Computed values

When tetragonal Cs2PtF4BrCl (space group No. 107) is calculated with N12 (remark: doubtful: the cell and its end members may not have kept one structure), the energy of mixing from Cs2PtF4Cl2 and Cs2PtF4Br2 in the I4/mmm structure is 0.961 meV/atom.